Calculated properties

pristine Ge(100) in the p(2×2) asymmetric-dimer structure, band of the antisymmetric Si-C stretch of CH3 bonded to Si (mixed with the rock of CH3 bonded to Si; one mode per cell) at the reacting site after the step SiMe3(NMe2) → SiMe3* + NMe2*, simulation cell of 1.3 nm² by DFT-PBEsol (remark: the product may have lower forms) -> average bond length for the stretching mode 1.876 Å
clean (100) surface of MgO following HCl adsorption to a coverage of 8.5 molecules/nm², removal of one surface atom as MgCl2(g), cell area 1.41 nm² by RPBE//r2SCAN+rVV10 (remark: not checked against measurements; a rebuilt layer, which a real surface needn't reach; an upper bound) -> minimum removal energy over the sites sampled, any ligands coming from the surface 2.68 eV
unsupported (100) nanosheet comprising 4 cationic layers of orthorhombic Pca21-Hf0.5Zr0.5O2, polarization along the c axis, alternating Hf/Zr layers, coverage of 2 H2O per 26 Å² on each surface by one-shot HSE06 on r2SCAN+rVV10 orbitals and geometries (remark: not checked against measurements) -> total energy referenced to the bulk monoclinic (P21/c) crystal and isolated H2O molecules at T = 0 K 69.2 meV per cation
Re at the coincidence interface of Mo(110) with two sheets of graphene, substituting on the most compressed Mo site, one solute atom per 1.12 nm², matched at 16:22 surface cells, rotated by 6.2°, graphene strained by -0.1% and -2.6% by r2SCAN+rVV10 (remark: not checked against measurements; an idealized interface, with no sites tried inside the graphene) -> dopant or impurity segregation energy, bulk Mo substitutional site as zero (negative if trapped) 0.33 eV
one CH4 molecule on an unsupported monolayer of h-BN perforated by an 16-atom pore with the four-ring pyrene geometry and 10 singly H-capped rim atoms, relaxed defect asymmetric between its two sides, one designated the upper by r2SCAN+rVV10 (remark: the top lies outside the opening, and another way may avoid it) -> zero-point contribution to the permeation TS energy with respect to the isolated gas-phase species 0.018 eV
reaction H2* + I* → HI* + H* on Al-terminated θ-CuAl2(001) precovered with 6.8 I per nm², A = 1.46 nm² by rev-vdW-DF2 (remark: not checked against measurements; the surface itself rearranges) -> reaction energy with each species adsorbed separately 0.11 eV
AlAs (F-43m, cubic), Zn substituting for Al at the As core of a 30° Shockley partial, Burgers vector 1/6⟨112⟩, line along ⟨110⟩, glide plane (111), core structure: glide set, with its core atoms paired along the line, one defect per 16.1 Å of line by HSE06 on r2SCAN geometries (remark: the same calculation in r2SCAN missed its lab check in Si; includes the potential of a charged line, which depends on the cell) -> binding energy to the dislocation (positive = attractive) at a Fermi level 0.68 eV above the VBM 0.41 eV, binding energy to the dislocation (positive = attractive) at a Fermi level 1.34 eV above the VBM 0.41 eV
•Si≡O3 defect near the interface of SiO2 on Si-strained Si0.75Ge0.25(110), 4.3 Å into the amorphous SiO2 from interface 2, total charge 0, reaction: Si-H + H2O → Si-OH + H2 by HISS (remark: one path at one site in one model; may include a change elsewhere in the stack; not checked against measurements) -> forward activation energy 1.02 eV, Ea,rev 2.29 eV, ΔE_rxn -1.27 eV
(101) surface of α-cristobalite SiO2 with 4.9 Q³ silanols/nm², band of the skeletal bend at C bonded to three C and Hf (mixed with the skeletal bend at Hf bonded to six C and two O; skeletal bend at CH bonded to two C and Hf; the lower in wavenumber of 2 such; one mode per cell) at the reacting site after the step O-H* + Hf(MeCp)2Me(OMe) → O-Hf(MeCp)Me(OMe)* + MeCpH, simulation cell of 1.6 nm² by r2SCAN+rVV10 (remark: the product may have lower forms) -> contrib. of named motion to band 39 %
gas-phase dissociative ionization e⁻ + RuH(hfac)(CO)2 → RuH(CO)2⁺ + hfac + 2 e⁻, hfac: hexafluoroacetylacetonato by ωB97M-V//ωB97X-D3(BJ) (remark: not checked against measurements) -> thermochemical threshold at 0 K 12.02 eV
a-Ga-Zn-O (cation ratio Ga:Zn = 1:1), O atom (bonded to 2 Ga and 1 Zn; 1.61 Å from the defect) at interstitial H (charge +1; as a hydroxyl; nearest metals Ga at 2.3 Å, Zn at 2.4 Å, Zn at 2.5 Å, Ga at 2.7 Å and Ga at 2.8 Å) by DFT-r2SCAN (remark: not checked against measurements; a learned potential made the glass; without the cell's charged background, about 0.2 eV higher per unit of positive charge; with the core hole its sign may differ) -> O 1s XPS binding energy shift (initial-state approximation) referenced to the mean of all O sites in the defect-free film 0.28 eV, change in the atom's initial-state O 1s binding energy on introducing the defect 0.58 eV
gas-phase silylation reaction PtCl2(CO)2 + Si2Cl6 → Pt(SiCl3)Cl(CO)2 + SiCl4 by transition-state theory with Eckart tunneling on PBE0-D3(BJ)//ωB97X-D3(BJ) (remark: not checked against measurements) -> log₁₀[k∞(100 °C)/(cm³ molec⁻¹ s⁻¹)] -42.0, log₁₀[k∞(200 °C)/(cm³ molec⁻¹ s⁻¹)] -36.5, log₁₀[k∞(300 °C)/(cm³ molec⁻¹ s⁻¹)] -32.9, log₁₀[k∞(400 °C)/(cm³ molec⁻¹ s⁻¹)] -30.3
monoclinic HfO2, Sn_{Hf}-C_{O} associate, at the O site with 3 Hf neighbors (average distance 2.08 Å), spin moment 1 μB in the +3 charge state and 0 μB in the +2 charge state by DFT-r2SCAN (remark: it has rearranged away from the named sites; one charge is never the lowest (negative U); this method missed its lab check) -> (3+/2+) CTL above the VBM 1.47 eV, (3+/2+) CTL below the CBM 3.11 eV
elementary step CH3CH(CH3)OH* ⟶ CH3C(CH3)OH* + H* on a Ru(0001) surface precovered with 1,5-cyclooctadiene at 1.3 nm⁻², 1.59 nm² cell, cod: 1,5-cyclooctadiene by rev-vdW-DF2 (remark: this method missed its lab check on clean surfaces' barriers; any barrier to entering the layer is left out) -> transition-state energy referenced to the vapour-phase reactant 0.06 eV
initially unpassivated gold (111) surface with oxygen adsorbed to an areal density of 4.6 atoms/nm², cell area 0.87 nm² by rev-vdW-DF2//r2SCAN+rVV10 (remark: a rebuilt layer, which a real surface needn't reach; r2SCAN+rVV10 missed its lab check on level shifts) -> WF 5.94 eV, modification-induced work function change, ΔΦ 0.50 eV
a-In–Ga–Zn–O with cation ratio In:Ga:Zn = 2:3:1, O atom (neighbours Zn at 1.96 Å (which has 4 O), In at 2.02 Å (4 O), In at 2.08 Å (5 O)), pristine, quenched model 7, 1 eV broadening, energies calibrated against the measured ZnO peak by r2SCAN with a full core hole (remark: such values missed their lab check; a learned potential made the glass) -> O K-edge XAS peak position (5th of 5 peaks) 547.0 eV
GaN, Fe_{i} center, defects with charge +1 and 3 unpaired electrons, no phonon scattering by free carriers, mean over crystal directions by PBEsol (partly with r2SCAN force constants) + T-matrix and Boltzmann transport (remark: the same calculation in r2SCAN missed its lab check on dopants that give free carriers; the defect's scattering is probably a little low; leaves out scattering by the defect's spin or reorientation) -> lattice thermal conductivity at 300 K for a defect concentration of 1 × 10¹⁷ cm⁻³ 224 W m⁻¹ K⁻¹, lattice component of the thermal conductivity at 300 K with 1 × 10¹⁸ defects per cm³ 218 W m⁻¹ K⁻¹, κ_lat(300 K) at a defect concentration of 1×10¹⁹ cm⁻³ 178 W m⁻¹ K⁻¹, κL at 300 K with 1 × 10²⁰ defects/cm³ 87.9 W m⁻¹ K⁻¹, κL at 300 K with 1 × 10²¹ defects/cm³ 29.2 W m⁻¹ K⁻¹
gas-phase ligand-exchange reaction Ni(C2H5)Cl + Zn(C2H5)2 → Ni(C2H5)2 + Zn(C2H5)Cl by PBE0-D3(BJ)//ωB97X-D3(BJ) (remark: not checked against measurements) -> H(products) − H(reactants) at 298 K -39.3 kJ mol⁻¹
reaction Co(iPr-dad)2* → Co(CH3CH(CH3)NCHCNCH(CH3)CH3)(iPr-dad)* + H* on Si-terminated CoSi2(111) precovered with 2.0 N(CH3)2 per nm², 1.49 nm² cell, iPr-dad: 1,4-diisopropyl-1,4-diazabutadiene by RPBE//rev-vdW-DF2 (remark: the barrier may be too high, as the path starts above the reactants' lowest state; the reactant is unbound in this method, so this means little) -> forward activation barrier from the adsorbed reactant 1.45 eV
aqueous-phase rupture of the Si–O linkage in Si(OSiH3)(OH)2-OH, a cluster mimicking SiO2, by a pair of HF molecules, with 3 extra waters treated explicitly, 1 mol L⁻¹ preassembled etchant, via an associative path other than the lowest path identified by LC-ωPBE-D3(BJ)/SMD//B3LYP-D4 (remark: this method missed its lab check) -> maximum Gibbs energy rise from the reactants or any minimum to a later transition state at 25 °C 66.6 kJ mol⁻¹
Ta2AlC (P63/mmc), Na migration by the vacancy mechanism, on Al's site, paired with a vacancy of Al by PBEsol on r2SCAN geometries (remark: the same calculation in r2SCAN missed its lab check; diffusion in real samples may be far faster) -> diffusion activation energy at the equilibrium vacancy concentration, bulk Al reference 3.96 eV
hydroxylated (0001) surface of α-Al2O3 at a bridging OH coverage of 15.3 nm⁻², band of the bend of OH bonded to two Al (mixed with the Si-O stretch of O bonded to two Al and Si; the higher in wavenumber of 2 such; 7 modes per cell) at the reacting site before the step O-SiMe3* + ZnEt2 → O-ZnEt* + SiMe3Et (earlier: SiMe3(NMe2) binds at O-H and loses NMe2 as HNMe2), simulation cell of 1.4 nm² by r2SCAN+rVV10 (remark: such values missed their lab check in r2SCAN+rVV10) -> intensity-weighted mean harmonic frequency 923 cm^-1, harmonic frequency with H replaced by D 720 cm^-1
surface reaction CH3OH_ads → CH3O_ads + H_ads on Mo(110) with 1.7 × 10¹⁴ cm⁻² of preadsorbed C6H6, A = 1.75 nm² by RPBE//rev-vdW-DF2 (remark: any barrier to entering the layer is left out) -> transition-state energy referenced to the vapour-phase reactant 0.44 eV
a-Ga-Zn-O (cation ratio Ga:Zn = 2:1), O atom (bonded to 1 Ga and 2 Zn; 2.96 Å from the defect) at interstitial H (charge -1; as a hydroxyl; nearest metals Ga at 2.4 Å, Zn at 2.5 Å, Ga at 2.7 Å, Zn at 2.8 Å and Ga at 2.9 Å) by LAK on r2SCAN geometries (remark: such values missed their lab check; a learned potential made the glass; metals trap two of the electrons; includes a lasting rearrangement of the glass) -> electric quadrupole coupling constant C_Q of the O-17 nucleus 5.20 MHz